Crystal, Symmetry, Theory, Result
monoclinic GeLiNaO3, "C2, monoclinic", HSE06 hybrid DFT, calculated min. direct gap 5.22 eV
monoclinic chromium zirconium telluride (Cr2ZrTe4), "C2/m, monoclinic", DFT (PBE), mean atomic volume 26 A^3/atom